La3RhIn2Al3 in P-62m by r²SCAN => unscreened plasma energy of free electrons 2.56 eV, least unscreened plasma energy over polarisations 1.83 eV, lowest plasmon 12.69 eV, sunlight absorbed by an opaque piece 45 %, daylight through a 10 nm film 23 %, width of hyperbolic range 0.00 eV